Simulation summary

Task: estimate the r²SCAN+rVV10//rev-vdW-DF2 result for the reaction SiH3Cl* → SiH2Cl* + H* on Si-terminated CoSi2(111) precovered with 6.3 CH2CHCH2 per nm² (1.12 nm² cell) (remark: the same calculation in rev-vdW-DF2 missed its lab check on clean surfaces' barriers; the barrier may be too high, as the path starts above the reactants' lowest state; the surface itself rearranges; the layer rearranges into a higher form than its reference, and a lower one may exist; the search may have missed a lower arrangement of the layer; a lower path may have been missed; DFT didn't follow the whole path).
Answer: TS energy vs. gas-phase reactant 1.72 eV

Task: estimate the DFT (r2SCAN) result for an O atom (bonded to 1 In and 2 Ga; 3.21 Å from the defect) at an O vacancy (charge 0; the missing O was bonded to 2 In and 1 Ga; nearest metals In at 1.3 Å, In at 1.9 Å, Ga at 2.6 Å, Zn at 3.1 Å and In at 3.9 Å) in amorphous In-Ga-Zn oxide (In:Ga:Zn = 4:1:1) (remark: not checked against measurements; a learned potential made the glass; with the core hole its sign may differ).
Answer: initial-state contribution to the O 1s binding energy shift from the average over O atoms in the defect-free film 0.06 eV and defect-induced initial-state shift in the O 1s binding energy of the same atom 0.00 eV

Task: estimate the r²SCAN on r²SCAN+rVV10 geometries result for a surface Si atom (bonded to 4 O, and to C of the adsorbate; 2.9 Å below the adsorbate-free surface's top heavy atom) beside intact adsorbed 1,3-dimethylimidazol-2-ylidene on amorphous SiO2 with 4.1 F per nm² (coverage 0.69 per nm²) (remark: one small patch, and a learned potential made the glass; the surface is metastable, as it has a lower form).
Answer: ground-state q_Bader(Si) 3.19 e and Bader charge of Si with the core hole (hole charge included) 3.19 e

Task: estimate the PBEsol on HSE06 geometries result for Sn on Ga's site next to interstitial H in zinc-blende GaAs [F-43m] (charge +1, spin 1/2, about C3v symmetry, nucleus: Sn with 4 As at 2.60 to 2.95 Å, part of the defect and with the most spin) (remark: this charge is never the stable one; the isotropic part lacks core polarization).
Answer: Fermi contact term of the ¹¹⁹Sn hyperfine interaction -3319 MHz and anisotropic ¹¹⁹Sn hyperfine coupling constant b (A∥ = a + 2b) -214 MHz

Task: estimate the LAK with a full core hole on r²SCAN geometries result for a random O atom in amorphous In-Zn oxide (In:Zn = 1:3) (defect-free) (remark: such values missed their lab check; a learned potential made the glass).
Answer: mean O K-edge leading-edge position at 0.25 Mb for the 22 sites with 1 In and 3 Zn in the first coordination shell (1 eV broadening, calibrated to the experimental ZnO peak position) 531.85 eV, mean O K-edge absorption onset over the 9 sites bonded to 4 Zn (cross-section threshold 0.25 Mb, 1 eV broadening, calibrated to the measured ZnO peak) 532.11 eV, O K-edge XAS centroid (528–548 eV, 1 eV broadening, calibrated to the measured ZnO peak, averaged over 56 sites) 538.44 eV, O K-edge XANES centroid energy (min. of 56 sites, range 528–548 eV, broadening 1 eV, calibrated to the expt. ZnO peak) 537.90 eV, highest of 56 site-resolved oxygen K-edge absorption centroids (taken from 528 to 548 eV, spectra broadened by 1 eV and calibrated to the experimental ZnO peak) 539.04 eV and 1-sigma spread of the intensity-weighted mean energy of the O K-edge absorption over 56 sites 0.23 eV

Q: What does ωB97M-V/C-PCM//B3LYP-D4 give for Si–Ge bond cleavage in SiH2(GeH3)-GeH3 (a cluster model of SiGe) by HF in aqueous solution (A-type (associative) path, +1 explicit H2O, 1 M etchant) (remark: this method missed its lab check; a structure keeps a stray imaginary mode)?
A: The Gibbs energy ΔG of the post-reactive complex relative to the reactants at infinite separation (25 °C) is -45.8 kJ mol⁻¹.

Q: What does HSE06 at r²SCAN's lattice give for B replacing Al complexed with Si replacing Al (B(Al)–Si(Al)) in aluminium nitride (charge 0, C1 symmetry, local vibrational mode: the highest of 3, mainly a stretch of N-Si)?
A: The harmonic vibrational frequency is 972 cm-1.

Task: estimate the rev-vdW-DF2//r²SCAN+rVV10 result for the etch step COF2(g) → COF (on 1 Hf and 1 O) + F (on 2 Hf), with the surface's Hf-O formed, and Hf-O parted (COF2 breaking its C-F bond) on bare (001) surface of monoclinic HfO2 (1.06 nm^2 surface supercell) (remark: not checked against measurements; the surface is metastable, as it has a lower form).
Answer: pre-reaction adsorption energy, negative for a bound state -0.68 eV and energy of the product relative to the separated reactants -3.16 eV

Q: What does rev-vdW-DF2 give for a bilayer of BiTeBr (Br-Bi-Te from the bottom) on BiTeBr (Te-Bi-Br from the bottom) sliding from AbC AcB to AbC BaC stacking (stacking order: bottom → top, anions: uppercase) (remark: not checked against measurements; sensitive to the choice of valence shells)?
A: The interlayer binding energy is 12.32 meV/Å^2, the interlayer sliding barrier is 18.99 meV per unit cell, the interlayer sliding barrier per unit area is 1.198 meV/Å^2 and the τ_max for interlayer sliding is 248 MPa.

Q: What does r²SCAN+rVV10 give for Rh_2 on unpassivated Si(100) p(2×2) (buckled-dimer reconstruction) (lowest-energy isomer located, incl. any surface reaction) (remark: this method missed its lab check; an atom lies within the surface; the lowest form lies wholly beneath the top layer; it reacts with the surface, and a lower structure may well be missing)?
A: The average adatom–adatom binding energy per atom of the cluster, isolated-adatom reference (positive = attractive) is 0.42 eV and the E/atom above the bulk metal is 0.05 eV.

Q: What does DFT (LDA) give for wurtzite Zn0.67Mg0.33O with Ga on 8.33% of the cation sites and compensating vacancies on 4.17% of the cation sites (stress-free, one quasi-random Zn26Mg16Ga4O48 cell, uniform polarization reversal through the layered hexagonal structure) (remark: the same calculation in r2SCAN+rVV10 missed its lab check; real films switch at far lower fields)?
A: The intrinsic Ec from the steepest slope of the path (forward) is 5.8 MV/cm and the backward-switching intrinsic Ec, from the steepest gradient of the energy–polarization path is 4.7 MV/cm.

Q: What does r²SCAN on r²SCAN+rVV10 geometries give for a surface Ru atom (bonded to O and 9 Ru, and to Mo of the adsorbate; 1.1 Å below the adsorbate-free surface's top heavy atom) beside intact adsorbed Mo(C6H6)2 on Ru(0001) surface with a 1/4 ML p(2×2) oxygen adlayer in hcp hollow sites (surface concentration Γ = 0.99 nm⁻²) (remark: partly dissociated, with a bond stretched by over 18%; at best metastable, as a reacted form is lower; a bond of the surface opens)?
A: The ground-state q_Bader(Ru) is 0.11 e and the Bader charge of Ru with the core hole (hole charge included) is -0.19 e.

Task: estimate the LAK on r²SCAN geometries result for P-4m2 InAlP2 doped with 3.4×10^20 cm^-3 O on P sites (1.56% substitution) (ordered alloy, periodically repeated neutral dopants, lattice constants fixed at the undoped r2SCAN values, no SOC) (remark: not checked against measurements).
Answer: VBM energy of the doped crystal relative to the pristine VBM, after alignment at the host cores -0.017 eV, fraction of spectral weight preserved at the valence band edge 95 %, O contribution to the valence band maximum 0.2 %, minority-spin VBM minus majority-spin VBM 0.004 eV, shift of the conduction band minimum on doping, referenced to the host atomic cores 0.042 eV and spectral weight PKm(k) of the conduction band edge state 95 %

Task: estimate the r²SCAN-D4//ωB97X-D3(BJ) result for the gas-phase dissociation Ni(allyl)(hfac) → Ni(hfac) + allyl (hfac: hexafluoroacetylacetonato) (remark: not checked against measurements).
Answer: dissociation energy at 0 K 2.88 eV

Task: estimate the PBEsol on r²SCAN geometries result for Y replacing Hf (Y(Hf)) in hafnium diboride [P6/mmm] (chemical-potential range limited by precipitation of the pure elements or by vacancies forming spontaneously, without other compounds as competing phases) (remark: not checked against measurements; may not be converged with the cell's size).
Answer: dissolution energy of Y from bulk Y (Hf-rich) 1.26 eV and dissolution energy of Y from bulk Y (B-rich) -1.97 eV

Q: What does binary-encounter-Bethe (BEB) theory on Hartree-Fock orbitals with an ωB97M-V threshold give for gaseous MoO2H(iPr-amd) (name: (N,N'-diisopropylacetamidinato)hydridodioxomolybdenum) (remark: not checked against measurements)?
A: The total electron-impact ionization cross section at 70 eV is 29.0 Å², the total electron-impact ionization cross section at 100 eV is 29.0 Å², the total electron-impact ionization cross section at 200 eV is 23.8 Å², the total electron-impact ionization cross section at 500 eV is 14.3 Å² and the total electron-impact ionization cross section at 1000 eV is 8.77 Å².

Q: What does CCSD(T)//ωB97X-D3(BJ) give for the gas-phase dissociation Ta(vinyl)F4 → TaF4 + C2H3 (remark: not checked against measurements)?
A: The dissociation energy at 0 K is 3.39 eV.

Q: What does LAK on r²SCAN geometries give for the F-43m phase of BP with Mg-for-B substitution at 3.12% of the B positions (doping level 1.3×10²¹ cm⁻³) (neutral dopants in a periodic supercell, undoped r2SCAN lattice parameters, without SOC) (remark: not checked against measurements; its carriers are neither clearly free nor bound)?
A: The relative valence-band velocity after folding correction, at a hole filling of one per dopant is 0.81, the spectral weight kept by the valence band after unfolding, at the nominal EF for one hole per dopant is 51 %, the Mg share of the valence band at the Fermi level for one hole per dopant is 3.5 % and the percentage of valence-band character on the replaced atom in the pristine host at the Fermi energy set by one hole per dopant is 1.4 %.

Q: What does r²SCAN on HSE06 geometries give for C on the Si site complexed with S replacing C (C(Si)–S(C)) in 4H-carborundum (4H polytype, charge +1, spin 1/2, on the hexagonal site of C and the quasi-cubic site of Si, about Cs symmetry, nucleus: Si with 4 C at 1.87 to 1.95 Å, 3.06 Å from the atom with the most spin, mean of 2 alike)?
A: The Voronoi spin population of the atom is 0.016 electrons.

Q: What does optB88-vdW//rev-vdW-DF2 give for the step in which adsorbed H2O and adsorbed Cl react to give adsorbed HCl and adsorbed OH on Rh(100) (remark: the same calculation in rev-vdW-DF2 missed its lab check; only an estimate, as no saddle converged; a reactant or product has no intact minimum)?
A: The ΔE‡ from the separately adsorbed reactants is 1.68 eV.

Q: What does r²SCAN+rVV10 give for the reaction PH* → P* + H* (decomposition of an adsorbed fragment; the group's H moves to a surface Ge atom that is two bonds from its site) bridging the two atoms of one dimer (Ge and Ge) on Ge(001) 2×1 surface without co-adsorbates (periodic surface cell, 2.56 nm²) (remark: not checked against measurements; other bonds change too; the surface rearranged as it relaxed)?
A: The energy of reaction is 0.63 eV.

Q: What does DD-RSH-CAM give for Co replacing Sr (Co(Sr)) in tausonite (strontium titanium trioxide) (remark: less sure for a partly filled d or f shell; this method missed its lab check)?
A: The trap level Et − Ev (0/-) is 3.97 eV and the trap depth Ec − Et (0/-) is 0.30 eV.

Q: What does DFT (r2SCAN) give for iridium monosilicide [Pnma] (MnP-type phase, cell edges b < a < c, stretched along [001] with zero transverse and shear stresses) (remark: this method missed its lab check)?
A: The ideal tensile strength (ITS, first local maximum in true stress) is 26.8 GPa and the theoretical strength as a fraction of the modulus of elasticity E is 0.133.

Q: What does r²SCAN on HSE06 geometries give for Ag on Si's site in beta-Si3N4 [P63/m] (charge 0, spin 3/2, about Cs symmetry, nucleus: Si with 4 N at 1.72 to 1.73 Å, 1.73 Å from the atom with the most spin, the lower in axial coupling's size of 2 such)?
A: The Voronoi spin population of the atom is 0.002 electrons.

Task: estimate the ωB97X-D3(BJ) result for the reactant complex of the gas-phase ligand exchange Ni(Me-amd)2 + AlH3 → NiH(Me-amd) + AlH2(Me-amd) (singlet; Me-amd: N,N'-dimethylacetamidinate) (remark: spin-contaminated).
Answer: entropy change from the isolated reactants at 298 K and 1 bar -156.2 J/(mol K) and net Hirshfeld charge on the first reactant moiety 0.33 e

Task: estimate the r²SCAN+rVV10 result for wurtzite GaN with Zn on 25% of the cation sites and Sn on 25% of the cation sites (stress-free, one quasi-random Ga24Zn12Sn12N48 cell).
Answer: effective number of nearest neighbors of N 3.9 and d_mean(N), bond length 1.997 Å

Task: estimate the DFT (r2SCAN) result for Mn solute at the CSL-matched Mo(110)‖Ru(0001) interface (interfacial solute density of one atom per 1.05 nm², 15:16 surface cells in coincidence at 24.7°, ruthenium layer strained by 3% and 0.9%) (remark: this method missed its lab check; an idealized interface, with no sites tried inside the Ru).
Answer: solute-induced change in the work of separation per solute atom in the Rice-Wang model, solute on the Mo side after fracture (negative = embrittling) -0.34 eV and W_sep(segregated) − W_sep(clean), solute on the Mo free surface -0.05 J/m2

Q: What does HSE06 ΔSCF on r²SCAN geometries give for an O atom (neighbours Ga at 1.92 Å (which has 4 O), Zn at 1.99 Å (4 O), Zn at 2.00 Å (4 O), Zn at 2.01 Å (4 O)) in Ga-Zn-O in the amorphous phase (Ga:Zn at. ratio 1:2) (no defects, quench #7) (remark: not checked against measurements; a learned potential made the glass)?
A: The O 1s core-level binding energy shift relative to the O average in the defect-free film is 0.18 eV.

Q: What does harmonic transition-state theory on r²SCAN+rVV10//rev-vdW-DF2 give for formation of cyclo[C(CH)CCCCH(O)]* and H* from cyclo[C(CH)CCCHCH(O)]* on the Ir(100) facet (remark: the same calculation in rev-vdW-DF2 missed its lab check on barriers)?
A: The log10 of the rate constant of the forward reaction in s⁻¹ at 200 °C is 4.6, the log10 of the rate constant of the forward reaction in s⁻¹ at 300 °C is 6.1, the log10 of the rate constant of the forward reaction in s⁻¹ at 400 °C is 7.2 and the log10 of the site-normalized backward rate constant in s⁻¹ at unit coverages, 300 °C is 7.6.

Q: What does G0W0@ωB97X-D3(BJ)//ωB97X-D3(BJ) give for gaseous Bi(OtBu)3 (name: tris(tert-butoxo)bismuth) (remark: not checked against measurements)?
A: The negative of the energy of occupied level 14 relative to vacuum, counted from the highest, degenerate levels grouped is 14.2 eV, the negative of the energy of occupied level 15 relative to vacuum, counted from the highest, degenerate levels grouped is 14.9 eV, the negative of the energy of occupied level 16 relative to vacuum, counted from the highest, degenerate levels grouped is 15.3 eV, the negative of the energy of occupied level 17 relative to vacuum, counted from the highest, degenerate levels grouped is 15.7 eV, the negative of the energy of occupied level 18 relative to vacuum, counted from the highest, degenerate levels grouped is 17.0 eV and the negative of the energy of occupied level 19 relative to vacuum, counted from the highest, degenerate levels grouped is 18.0 eV.

Q: What does G0W0 from r²SCAN + r²SCAN relaxation energies give for a N interstitial (N(i)) in luzonite-type Ga0.75Al0.25As (chemically ordered alloy) (remark: a lower state may be missing; not converged with the cell's size; not checked against measurements)?
A: The trap level Et − Ev (0/-) is 0.84 eV.

Task: estimate the LAK on r²SCAN geometries result for a Zn atom (bonded to 5 O at 1.90 to 2.43 Å) in a-InGaZnO (In:Ga:Zn = 1:1:4) (no defects, quench #5) (remark: such values missed their lab check; a learned potential made the glass).
Answer: ⁶⁷Zn C_Q 29.0 MHz